Simulation summary

MgPd2Al (space group Fm-3m) by DFT (r2SCAN) => magnetic moment 0.0 μ_B/atom
Rb2As2Te (space group P21) by hybrid DFT (HSE06) => magnetic moment 0.0 μ_B/atom